Calculated properties

crystal & symmetry & functional & remark & energy relative to the R3m structure [meV/atom] \\
\hline
rock-salt SiC & Fm-3m & LAK & doubtful: it includes the strain energy of another functional's geometry & 909.9 \\